DFT results

* amorphous Ga-Zn oxide (Ga:Zn = 1:5), Zn atom (neighbours O at 1.92, 1.97 and 2.01 Å; H at 1.63 Å; nearest metal Zn at 2.93 Å; 1.63 Å from the defect) at an O vacancy holding one H (charge -1; as H on metal; the missing O was bonded to 4 Zn; nearest metals Zn at 1.9 Å, Zn at 2.0 Å, Zn at 2.1 Å, Zn at 2.2 Å and Zn at 3.4 Å): r²SCAN ΔSCF (remark: not checked against measurements; a learned potential made the glass; it may ionize in a larger cell; metals trap two of the electrons, and in HSE06 such forms are almost never as stable as charge +1; without the cell's charged background, about 0.2 eV higher per unit of positive charge) XPS chemical shift ΔE_b of the Zn 2p level relative to its mean in the defect-free film -0.22 eV
* amorphous oxide of In and Zn in the atomic ratio 1:3, Zn atom (neighbours O at 1.95, 2.00, 2.14 and 2.19 Å; H at 1.65 Å; nearest metal Zn at 2.79 Å; 1.65 Å from the defect) at interstitial H (charge -1; as H on metal; nearest metals Zn at 1.7 Å, Zn at 1.8 Å, Zn at 2.4 Å, Zn at 3.0 Å and Zn at 3.3 Å): HSE06 ΔSCF on r²SCAN geometries (remark: not checked against measurements; a learned potential made the glass; it may ionize in a larger cell; usually not the lowest form at this charge; without the cell's charged background, about 0.2 eV higher per unit of positive charge) XPS chemical shift ΔE_b of the Zn 2p level relative to its mean in the defect-free film -0.79 eV
* amorphous In-Ga-Zn oxide (In:Ga:Zn = 1:3:6), Zn atom (with a share of the trapped electrons; neighbours O at 1.97, 2.08 and 2.19 Å; nearest metal Ga at 2.56 Å; 1.3 Å from the defect) at an O vacancy (charge 0; the missing O was bonded to 1 Ga and 2 Zn; nearest metals Zn at 1.3 Å, Ga at 1.6 Å, Ga at 2.8 Å, Zn at 2.9 Å and Zn at 3.4 Å): HSE06 ΔSCF on r²SCAN geometries (remark: not checked against measurements; a learned potential made the glass) XPS chemical shift ΔE_b of the Zn 2p level relative to its mean in the defect-free film 0.00 eV
* amorphous oxide of Ga and Zn in the atomic ratio 1:1, Zn atom (with a share of the trapped electrons; neighbours O at 1.93, 2.13 and 2.21 Å; nearest metal Ga at 2.39 Å; 1.84 Å from the defect) at an O vacancy (charge 0; the missing O was bonded to 2 Ga and 1 Zn; nearest metals Ga at 1.4 Å, Zn at 1.8 Å, Ga at 2.0 Å, Zn at 3.1 Å and Zn at 3.2 Å): LAK ΔSCF on r²SCAN geometries (remark: not checked against measurements; a learned potential made the glass) XPS chemical shift ΔE_b of the Zn 2p level relative to its mean in the defect-free film 0.05 eV
* amorphous phase of In-Ga-Zn-O with 1:1:2 cation stoichiometry, Zn atom (with a share of the trapped electrons; neighbours O at 1.95, 2.02 and 2.10 Å; nearest metal In at 2.69 Å; 1.61 Å from the defect) at an O vacancy (charge 0; the missing O was bonded to 2 In and 2 Zn; nearest metals Zn at 1.6 Å, In at 1.9 Å, In at 2.4 Å, Zn at 2.6 Å and Ga at 3.3 Å): HSE06 ΔSCF on r²SCAN geometries (remark: not checked against measurements; a learned potential made the glass) XPS chemical shift ΔE_b of the Zn 2p level relative to its mean in the defect-free film 0.03 eV
* amorphous phase of In-Ga-Zn-O with 2:3:1 cation stoichiometry, Zn atom (neighbours O at 1.93, 1.98 and 2.04 Å; H at 1.70 Å; nearest metal In at 2.88 Å; 1.7 Å from the defect) at an O vacancy holding one H (charge -1; as H on metal; the missing O was bonded to 2 In, 1 Ga and 1 Zn; nearest metals In at 1.7 Å, Zn at 2.2 Å, Ga at 2.3 Å, In at 3.1 Å and Ga at 3.4 Å): r²SCAN ΔSCF (remark: not checked against measurements; a learned potential made the glass; it may ionize in a larger cell; metals trap two of the electrons, and in HSE06 such forms are almost never as stable as charge +1; without the cell's charged background, about 0.2 eV higher per unit of positive charge) XPS chemical shift ΔE_b of the Zn 2p level relative to its mean in the defect-free film -0.23 eV
* amorphous Al2O3 on amorphous In3GaZn2O8, Zn atom (bonded to 4 O at 1.90 to 2.02 Å; 3.4 Å from the defect's centre; 1.9 Å into the amorphous In3GaZn2O8 from the interface) at an O vacancy with added 2 H (charge +4; 2.3 Å into the amorphous In3GaZn2O8 from the interface) in a stack: HSE06 ΔSCF (remark: atoms' shifts narrowly missed their lab check; one small model of the interface; includes a wider rearrangement of the stack; an unsure alignment; the passivant doesn't stay bonded at the defect; the defect has rebonded away from its first site) E_B(Zn 2p, with defect) − E_B(Zn 2p, same atom without defect) 0.15 eV
* amorphous oxide of In and Zn in the atomic ratio 1:2, Zn atom (with a share of the trapped electrons; neighbours O at 1.97, 1.97 and 2.22 Å; nearest metal Zn at 2.36 Å; 2.2 Å from the defect) at interstitial H (charge -1; as a hydroxyl; nearest metals Zn at 2.2 Å, Zn at 2.5 Å, Zn at 2.6 Å, In at 2.8 Å and In at 2.9 Å): r²SCAN ΔSCF (remark: not checked against measurements; a learned potential made the glass; it may ionize in a larger cell; metals trap two of the electrons, and in HSE06 such forms are almost never as stable as charge +1; without the cell's charged background, about 0.2 eV higher per unit of positive charge) XPS chemical shift ΔE_b of the Zn 2p level relative to its mean in the defect-free film -0.50 eV